Computed values

| crystal | symmetry | case | theory | remark | result | experiment |
|---|---|---|---|---|---|---|
| Nb₄H₃Se₂S₆ | #194 | - | optB88-vdW | - | net magnetic moment 0.00 μB per atom | - |
| SrNbO3 | Pnma | (001) surface | DFT-r2SCAN | - | work function 2.74 eV | - |
| Zr₆MnZn₅ | #123 | - | DFT-r2SCAN | the magnetic order is undecided | net magnetic moment 0.00 μB per atom | - |
| Cu₄ZrTe₄ | #121 | - | DFT-r2SCAN | - | formation energy -0.39 eV per atom | - |
| Cu₂CdSiTeSe₃ | #8 | - | DD-RSH-CAM with spin-orbit coupling | - | computed band gap 1.65 eV | - |
| Bi₂GeTe₄ | #160 | (11-20) facet | r2SCAN+rVV10 | - | surface energy 0.54 J/m² | - |
| 3R-cuprous chromite | - | - | r2SCAN+U | - | computed band gap 2.38 eV | band gap = 3.2 eV |
| Sr₄BiNTe | #107 | - | DFT-HSE06 | - | computed least direct gap 1.60 eV | - |
| magnesium sesquicarbide | #12 | - | DFT-r2SCAN | - | density 2.59 g/cm³; energy above competing phases 112 meV/atom; cohesive energy 5.14 eV/atom | density = 2.58 g/cm³ (β, monoclinic) |
| Er₃B₅O₁₂ | #53 | temperature: 300, grain: 20, mass of: Er, mass: 45.0 | Boltzmann equation in r2SCAN, with Er's mass set to 45 | - | mean lattice thermal conductivity in grains of 20 nm at 300 K by the Boltzmann equation in r2SCAN, with one element's mass changed 3.64 W/(m K) | - |
| Ba6CeO8 | Fm-3m | - | DFT-r2SCAN | - | bulk modulus 74 GPa | - |
| SmYCo₄ | #216 | (3 1 1) facet | DFT-r2SCAN | - | surface energy 1.42 J/m² | - |